Computed values

Calculations on P21/c Hf0.5Zr0.5O2 co-doped with 6.25% Y on the cation sublattice and 3.12% H on the anion sublattice (fully relaxed Hf15Zr15Y2O62H2 supercell, one special quasi-random structure) with PBEsol (remark: not checked against measurements) yield a shortest edge of the pseudocubic cell of 5.134 Å, a middle edge of the pseudocubic cell of 5.193 Å and a longest edge of the pseudocubic cell of 5.304 Å.

Calculations on the Zr_In-O_i associate in cubic In2O3 (charge -1, C1 symmetry, local vibrational mode: the 4th highest of 5, mostly of atoms other than the defect's O) with r2SCAN (remark: may lie within the host's longitudinal optical band) yield a share of the mode's kinetic energy (on an O 2.66 Å from the defect's O) of 0.04 and a share of the mode's kinetic energy (on an O 2.54 Å from the defect's O) of 0.04.

With DD-PBE0 on HSE06 geometries, we obtain for the La_Zr-V_O associate in tetragonal ZrSiO4 in I4_1/amd, tetragonal (charge -2, spin 1/2, about Cs symmetry, nucleus: O with 1 Si at 1.69 Å and 2 Zr at 2.11 to 2.32 Å, 2.32 Å from the atom with the most spin) an isotropic ¹⁷O hyperfine coupling a of 10.4 MHz, an axial ¹⁷O hyperfine coupling b (A∥ = a + 2b) of 1.08 MHz, a quadrupole coupling eQVzz/h of ¹⁷O of -2.50 MHz and a net spin on the atom (in its Voronoi cell) of 0.005 electrons.

With r2SCAN+rVV10, we obtain for the reaction Br* + H* → HBr(g) (recombinative desorption) at the two atoms of one dimer (Ge-Br and Sn-H) on Ge(001)-(2×1) with all other surface sites capped by Cl (periodic surface cell, 2.56 nm²) (remark: not checked against measurements) a reaction energy (to the separated products) of 1.71 eV, a reaction energy (to the adsorbed products, before desorption) of 1.10 eV and a desorption energy of the gaseous product of 0.61 eV.

With r2SCAN, we obtain for hexagonal CrSi2 in P6_222, hexagonal (C40, tension ∥ [2-1-10], all other σ_ij = 0) a lowest phonon frequency (over a small supercell's wavevectors without the translations, negative if imaginary, at 15% tensile strain) of -0.82 THz.

Calculations on SiH2(NEt2)2 adsorbed on bare Cu2O(111) (undissociated, 0.81 molecules/nm²) with r2SCAN+rVV10 (remark: not checked against measurements; at best metastable, as a reacted form is lower in r2SCAN+rVV10) yield an adsorption energy (negative if bound) of -1.92 eV.

With G0W0@ωB97X-D3(BJ)//ωB97X-D3(BJ), we obtain for gaseous Pt(MeCp)Me3 (name: trimethyl(methylcyclopentadienyl)platinum) (remark: not checked against measurements) a binding energy of occupied level 1 (counted from the highest, with levels of like energy grouped) of 8.0 eV, a binding energy of occupied level 2 (counted from the highest, with levels of like energy grouped) of 9.2 eV, a binding energy of occupied level 3 (counted from the highest, with levels of like energy grouped) of 9.8 eV, a binding energy of occupied level 4 (counted from the highest, with levels of like energy grouped) of 10.4 eV, a binding energy of occupied level 5 (counted from the highest, with levels of like energy grouped) of 11.8 eV and a binding energy of occupied level 6 (counted from the highest, with levels of like energy grouped) of 12.8 eV.

Calculations on an Ir_Ti center in rutile TiO2 (N↑ − N↓ equivalent to 2 μB at q = +3 and 3 μB at q = +2) with HISS (remark: the spin is unsure; the carrier changes its orbital on the way; depends on the cell's size; such barriers missed their lab check, and real ones can be far lower) yield a Marcus capture barrier (electron capture at charge +3) of 2.01 eV.

With r2SCAN on HSE06 geometries, we obtain for an Ag_Al center in AlN (charge 0, spin 1, about C1 symmetry, nucleus: Al with 4 N at 1.87 to 1.89 Å, 1.87 Å from the atom with the most spin, the higher in axial coupling's size of 2 such) (remark: the isotropic part lacks core polarization) an isotropic ²⁷Al hyperfine coupling a of -10.0 MHz and an axial ²⁷Al hyperfine coupling b (A∥ = a + 2b) of 0.42 MHz.

With PBEsol, we obtain for Mg,W-codoped polar orthorhombic HfO2 (Pca2₁) with 3.12% Mg and 3.12% W on the cation sites (stress-free, one Hf30MgWO64 SQS, monodomain, 1 = long axis, 3 = polarization direction with fluorite as the nonpolar reference) (remark: not checked against measurements) an elastic constant C44 of 87 GPa, an elastic constant C55 of 87 GPa and an elastic constant C66 of 126 GPa.

Calculations on the As_Si-Si_i associate in Si (N↑ − N↓ equivalent to 1 μB at q = 0 and 0 μB at q = -1) with r2SCAN (remark: it has rearranged away from the named sites) yield a mass-weighted displacement ΔQ between the charge states (0/-1) of 5.61 amu^½ Å and a largest displacement of an atom between the charge states (0/-1) of 0.61 Å.

Calculations on an isolated 0.75 nm thick (101) slab of tetragonal CuAl2 in I4/mcm, tetragonal (12 atomic layers, Al termination top and bottom, bulk-truncated d_12(Al–Cu) = 0.34 Å, ordered O adatoms (4.3 nm⁻²) on the top face only) with PBEsol on rescaled r2SCAN geometries (remark: not checked against measurements) yield an adsorption energy per O atom (against ½ O2, negative if bound, without zero-point energy) of -3.90 eV.